First-principles data

MgYNiCu (F-43m) | SevenNet-l3i5 (machine-learned potential) | speed of sound (longitudinal, polycrystalline) 4.395 km s⁻¹ | aggregate shear-wave velocity VS 2.030 km s⁻¹ | ΘD (elastic) 262.1 K
Al2Ga2SbP3 (Pm) | SevenNet-0 (machine-learned potential) | speed of sound (longitudinal, polycrystalline) 5.443 km s⁻¹ | aggregate shear-wave velocity VS 2.797 km s⁻¹ | ΘD (elastic) 330.1 K
GaMn2Mo (Fm-3m) | MACE-MPA-0 (machine-learned potential) | speed of sound (longitudinal, polycrystalline) 6.414 km s⁻¹ | aggregate shear-wave velocity VS 3.441 km s⁻¹ | ΘD (elastic) 484.4 K
WNb2Si4Ge2 (C2) | DFT (PBEsol) | speed of sound (longitudinal, polycrystalline) 6.921 km s⁻¹ | aggregate shear-wave velocity VS 4.249 km s⁻¹ | ΘD (elastic) 572.5 K
ZnPtMg (F-43m) | SevenNet-l3i5 (machine-learned potential) | speed of sound (longitudinal, polycrystalline) 3.642 km s⁻¹ | aggregate shear-wave velocity VS 1.172 km s⁻¹ | ΘD (elastic) 148.6 K
Pt4Ca4SiGe3 (R3) | DFT (PBEsol) | speed of sound (longitudinal, polycrystalline) 3.599 km s⁻¹ | aggregate shear-wave velocity VS 1.234 km s⁻¹ | ΘD (elastic) 149.6 K
Bi8Mg4Eu3Sr (Amm2) | DFT (PBEsol) | speed of sound (longitudinal, polycrystalline) 2.873 km s⁻¹ | aggregate shear-wave velocity VS 1.673 km s⁻¹ | ΘD (elastic) 179.3 K
HfTi2Mo9 (Immm) | DFT (PBEsol) | speed of sound (longitudinal, polycrystalline) 5.893 km s⁻¹ | aggregate shear-wave velocity VS 2.993 km s⁻¹ | ΘD (elastic) 399.4 K
VMn2Zn (P4/mmm) | r2SCAN meta-GGA (remark: doubtful) | speed of sound (longitudinal, polycrystalline) 5.097 km s⁻¹ | aggregate shear-wave velocity VS 3.211 km s⁻¹ | ΘD (elastic) 436.8 K
CdZnHgMgS4 (Cm) | DFT (PBEsol) | speed of sound (longitudinal, polycrystalline) 4.330 km s⁻¹ | aggregate shear-wave velocity VS 2.046 km s⁻¹ | ΘD (elastic) 241.6 K
Mn4GeS8 (F-43m) | SevenNet-0 (machine-learned potential) | speed of sound (longitudinal, polycrystalline) 4.629 km s⁻¹ | aggregate shear-wave velocity VS 2.485 km s⁻¹ | ΘD (elastic) 313.1 K
IrRuO4 (I41md) | DFT (PBEsol) | speed of sound (longitudinal, polycrystalline) 6.732 km s⁻¹ | aggregate shear-wave velocity VS 3.299 km s⁻¹ | ΘD (elastic) 505.5 K
Ga5NiIr6 (Immm) | DFT (PBEsol) | speed of sound (longitudinal, polycrystalline) 4.767 km s⁻¹ | aggregate shear-wave velocity VS 2.273 km s⁻¹ | ΘD (elastic) 319.9 K
Mn2WReTa4 (Pmm2) | DFT (PBEsol) | speed of sound (longitudinal, polycrystalline) 5.074 km s⁻¹ | aggregate shear-wave velocity VS 2.679 km s⁻¹ | ΘD (elastic) 360.4 K
Mo10W4NbTa (P4/mmm) | DFT (PBEsol) | speed of sound (longitudinal, polycrystalline) 5.985 km s⁻¹ | aggregate shear-wave velocity VS 3.248 km s⁻¹ | ΘD (elastic) 431.6 K
normal spinel Mg2SnO4 (Fd-3m) | rigid-ion Morse (force field) | speed of sound (longitudinal, polycrystalline) 6.723 km s⁻¹ | aggregate shear-wave velocity VS 3.220 km s⁻¹ | ΘD (elastic) 476.2 K [experimental value: longitudinal speed of sound = 6.83 km/s (spinel, polycrystal), transverse speed of sound = 3.91 km/s (spinel, polycrystal)]
NiFeMn2 (I-4m2) | DFT (PBEsol) (remark: doubtful) | speed of sound (longitudinal, polycrystalline) 6.373 km s⁻¹ | aggregate shear-wave velocity VS 3.838 km s⁻¹ | ΘD (elastic) 573.2 K
BiYSb4O8BrCl (I4mm) | DFT (PBEsol) | speed of sound (longitudinal, polycrystalline) 4.549 km s⁻¹ | aggregate shear-wave velocity VS 2.555 km s⁻¹ | ΘD (elastic) 336.6 K
Au3Rb2CsSbAs (R3m) | DFT (PBEsol) | speed of sound (longitudinal, polycrystalline) 2.109 km s⁻¹ | aggregate shear-wave velocity VS 1.108 km s⁻¹ | ΘD (elastic) 116.8 K
Rh3Fe5 (Im-3m) | DFT (PBEsol) | speed of sound (longitudinal, polycrystalline) 6.014 km s⁻¹ | aggregate shear-wave velocity VS 3.185 km s⁻¹ | ΘD (elastic) 454.6 K
Sn3Si2CGe4 (C2) | PET-MAD-S 1.6 (machine-learned potential) | speed of sound (longitudinal, polycrystalline) 5.044 km s⁻¹ | aggregate shear-wave velocity VS 2.948 km s⁻¹ | ΘD (elastic) 345.8 K
Ir2V6TiZr3 (R3m) | DFT (PBEsol) | speed of sound (longitudinal, polycrystalline) 5.703 km s⁻¹ | aggregate shear-wave velocity VS 2.847 km s⁻¹ | ΘD (elastic) 379.6 K
InNbTi2 (Fm-3m) | PET-OMAD-S (machine-learned potential) | speed of sound (longitudinal, polycrystalline) 4.691 km s⁻¹ | aggregate shear-wave velocity VS 1.896 km s⁻¹ | ΘD (elastic) 246.6 K
AlNiRuMg (F-43m) | SevenNet-l3i5 (machine-learned potential) | speed of sound (longitudinal, polycrystalline) 5.634 km s⁻¹ | aggregate shear-wave velocity VS 2.568 km s⁻¹ | ΘD (elastic) 361.4 K
Al2In2PSb2As (Cmm2) | MACE-MPA-0 (machine-learned potential) | speed of sound (longitudinal, polycrystalline) 4.373 km s⁻¹ | aggregate shear-wave velocity VS 2.292 km s⁻¹ | ΘD (elastic) 249.9 K
VMnRuCo (F-43m) | PET-OMat-S (machine-learned potential) | speed of sound (longitudinal, polycrystalline) 6.186 km s⁻¹ | aggregate shear-wave velocity VS 3.135 km s⁻¹ | ΘD (elastic) 448.2 K
Sr6As2PAt3 (C2/m) | DFT (PBEsol) | speed of sound (longitudinal, polycrystalline) 3.194 km s⁻¹ | aggregate shear-wave velocity VS 1.846 km s⁻¹ | ΘD (elastic) 185.6 K
Al6Pt2WNb3 (R3m) | DFT (PBEsol) | speed of sound (longitudinal, polycrystalline) 6.130 km s⁻¹ | aggregate shear-wave velocity VS 3.602 km s⁻¹ | ΘD (elastic) 479.8 K
ordered Hf0.5Zr0.5W2 (F-43m) | MACE-MPA-0 (machine-learned potential) | speed of sound (longitudinal, polycrystalline) 4.936 km s⁻¹ | aggregate shear-wave velocity VS 2.467 km s⁻¹ | ΘD (elastic) 310.7 K
Ga4B2N4AsP (Cm) | SevenNet-0 (machine-learned potential) | speed of sound (longitudinal, polycrystalline) 5.272 km s⁻¹ | aggregate shear-wave velocity VS 2.391 km s⁻¹ | ΘD (elastic) 348.1 K
Ga4Al2P5As (P1) | PET-OMAD-S (machine-learned potential) | speed of sound (longitudinal, polycrystalline) 5.952 km s⁻¹ | aggregate shear-wave velocity VS 3.367 km s⁻¹ | ΘD (elastic) 406.6 K
Al5NP3As (Imm2) | DFT (PBEsol) | speed of sound (longitudinal, polycrystalline) 7.464 km s⁻¹ | aggregate shear-wave velocity VS 4.116 km s⁻¹ | ΘD (elastic) 518.2 K